DFT results

Task: estimate the r2SCAN meta-GGA result for monoclinic Y2O2(O2) [C2/m].
Answer: ΔHf -3.23 eV per atom